Simulation summary

According to HSE06, Sr₈Al₁₁SbO₂₄Se₂ (space group P4̄) has a net magnetic moment of 0.00 μB per atom.
At the r2SCAN+rVV10 level, HgSn₂As₂ (space group R3̄m) shows a volume of 25.4 Å³ per atom.
At the r2SCAN level, LiSrCa₂ (space group P4mm) shows a density of 1.77 g/cm³, an energy above competing phases of 28 meV/atom, a cohesive energy of 1.87 eV/atom and a states at Fermi level of 1.00 per eV per atom.
According to RPBE, the RhSn₂(111) surface (space group Cmce) has an adsorption energy of H by RPBE of -0.03 eV, an adsorption energy of CO by RPBE of -0.988 eV and an adsorption energy of H less that of CO by RPBE of 0.96 eV.
According to r2SCAN, Hf₁₂Ti₂₄C₃₅S (space group Pmmm) (NSP calculation) has a theoretical band gap of 0.00 eV.
At the r2SCAN level, Cs₈PbMg₃(SeO₄)₈·24H₂O (space group P1̄) shows a density of 3.08 g/cm³, an energy above competing phases of 4 meV/atom and a cohesive energy of 3.71 eV/atom.
According to r2SCAN, antiperovskite Ti₃InC (space group Pm3̄m) has a density of 5.92 g/cm³, an energy above competing phases of -10 meV/atom, a cohesive energy of 5.45 eV/atom and a states at Fermi level of 0.63 per eV per atom.
At the r2SCAN level, Ta₂₇N₂₈ (space group P6̄m2) (NSP calculation) shows a formation energy of -1.18 eV per atom.
At the PBEsol level, MnP-type CrP (space group Pnma) shows a bulk modulus of 222 GPa.
At the r2SCAN+rVV10 level, the Er₃Cu₃Sb₄(310) surface (space group I4̄3d) shows a surface energy of 1.32 J/m².
According to r2SCAN, the In₈Se(301) surface (space group I4/mmm) has a work function of 4.22 eV.
Experimentally, ZrN (Fm-3m) has a work function of 3.9 eV. At the r2SCAN level, the ZrN(101̄2) surface (space group P6₃/mmc) shows a work function of 3.55 eV.
At the r2SCAN level, Ba₂Cu₂HfSe₅ (space group C2/m) shows a shear modulus of 27 GPa and a Young's modulus of 68 GPa.
According to r2SCAN, ZrNb₃C (space group Pnma) has a formation energy of -0.15 eV per atom.
According to r2SCAN, the Fe₂Ir₃(0001) surface (space group R3̄m) has an adsorption energy of whole H2O in r2SCAN of -0.27 eV.
According to r2SCAN, the RaCrO₄(114) surface (space group I4₁/a) (NSP calculation) has a surface energy of 0.44 J/m².